Calculations on orthorhombic CrRu2MgZn (space group No. 59) ((100) in-plane biaxial strain of +1.5%) with SevenNet-0 (machine-learned potential) yield an E_strain of 4.139 meV/atom and an avg. in-plane stress (+ = tension) of 2.831 GPa.

Calculations on tetragonal Ba2Cu4Sn3Bi (space group No. 115) ((100) in-plane biaxial strain of +2%) with PET-MAD-S 1.6 (machine-learned potential) yield an E_strain of 5.494 meV/atom and an avg. in-plane stress (+ = tension) of 1.790 GPa.

Calculations on tetragonal CdAs2 (space group No. 98) ((100) in-plane biaxial strain of +1.6%) with DFT-PBEsol yield an E_strain of 2.017 meV/atom and an avg. in-plane stress (+ = tension) of 0.857 GPa.

Calculations on Ba2ZnBi2 (space group Ibam) (-2.4% uniaxial strain along [010]) with DFT-r2SCAN yield an E_strain of 4.771 meV/atom and a uniaxial stress σ (positive in tension) of -1.663 GPa.

Calculations on tetragonal Pd7In (space group No. 139) (-1.5% [001] uniaxial strain) with MACE-MPA-0 (machine-learned potential) yield an E_strain of 0.614 meV/atom and a uniaxial stress σ (positive in tension) of -0.787 GPa.

Calculations on coesite (SiO2) (-1.6% [001] uniaxial strain) with non-SCC DFTB (tight binding) yield an E_strain of 0.984 meV/atom and a uniaxial stress σ (positive in tension) of -1.722 GPa.

With MACE-MPA-0+D3(BJ) (machine-learned potential), we obtain for Na2MnSiSe4 (space group P-4) (+1% biaxial strain in the (100) plane, other dimensions held) (remark: doubtful: the cells may differ in a second way, such as a distortion that only some of them made, so their differences needn't come from the stated change) an E_strain of -3.318 meV/atom and an avg. in-plane stress (+ = tension) of 1.314 GPa.

Calculations on rhombohedral ScSb3Se6 (space group No. 166) ((0001) in-plane biaxial strain of -0.5%) with rev-vdW-DF2 yield an E_strain of 0.420 meV/atom and an avg. in-plane stress (+ = tension) of -0.476 GPa.

Calculations on monoclinic Ge5Se7 (space group No. 12) (+1% [100] uniaxial strain) with DFT-r2SCAN yield an E_strain of 0.272 meV/atom and a uniaxial stress σ (positive in tension) of 0.389 GPa.

With MEAM (force field), we obtain for tetragonal Co8Pt (space group No. 139) (+0.5% [110] uniaxial strain) an E_strain of 0.154 meV/atom and a uniaxial stress σ (positive in tension) of 0.820 GPa.

Calculations on tetragonal KLaSn2O6 (space group No. 123) (-2.4% [100] uniaxial strain) with vdW-DF-cx yield an E_strain of 6.727 meV/atom and a uniaxial stress σ (positive in tension) of -6.512 GPa.

With PET-MAD-S 1.6 (machine-learned potential), we obtain for PtCu3 (space group P4/nmm) (+2.4% biaxial strain in the (001) plane) an E_strain of 3.287 meV/atom and an avg. in-plane stress (+ = tension) of 1.454 GPa.

Calculations on tetragonal NpIr2Si2 (space group No. 129) (+1.5% [001] uniaxial strain) with PET-OMat-S (machine-learned potential) (remark: not the ground state) yield an E_strain of 2.152 meV/atom and a uniaxial stress σ (positive in tension) of 2.617 GPa.

With DFT-r2SCAN, we obtain for cubic CuIr7 (space group No. 225) ((001) in-plane biaxial strain of -2%) an E_strain of 18.26 meV/atom and an avg. in-plane stress (+ = tension) of -10.97 GPa.

Calculations on tetragonal Y2RePt3Si4 (space group No. 115) ((001) in-plane biaxial strain of +4.5%) with PET-MAD-S 1.6 (machine-learned potential) yield an E_strain of 35.27 meV/atom and an avg. in-plane stress (+ = tension) of 7.789 GPa.

Calculations on tetragonal GdNbO4 (+2.4% biaxial strain parallel to (001), zero out-of-plane strain) with CHGNet 0.3.0 (machine-learned potential) yield an E_strain of 13.52 meV/atom and an avg. in-plane stress (+ = tension) of 6.404 GPa.